Simulation summary

Crystal, Space group, System, Method, Bulk modulus [GPa]
CsRb3P2Br10, #25, using the CsRb3P2Cl10 cell parameters, PET-MAD-S 1.6 (machine-learned potential), 28
AuCu3Sn4, #12, -, PET-MAD-S 1.6 (machine-learned potential), 84